Task: estimate the r2SCAN+D4 result for the (1 1 1) surface plane of cubic diamond (carbon) (film thickness: 10.3 Å, termination: H) (remark: doubtful: it includes the strain energy of another functional's geometry).
Answer: excess energy per unit surface area vs. the bulk and free H2 molecules -0.796 J/m²